crystal & symmetry & case & method & remark & result \\
\hline
BiGeInSe$_{4}$ & - & sheet & GGA-PBE & - & conduction band minimum below the vacuum level 4.99 eV \\
KLaO$_{6}$Ti$_{2}$ & Amm2 & - & LDA & doubtful & m$_{e}$* 0.54 m₀ \\